First-principles data

Within PBEsol on HSE06 geometries, La on Hf's site next to interstitial H in monoclinic HfO2 (space group P21/c) (charge -1, spin 1/2, about C1 symmetry, nucleus: Hf with 7 O at 2.04 to 2.24 Å, 5.64 Å from the atom with the most spin) (remark: this charge is never the stable one) is found to have a net spin on the atom (in its Voronoi cell) of 0.012 electrons.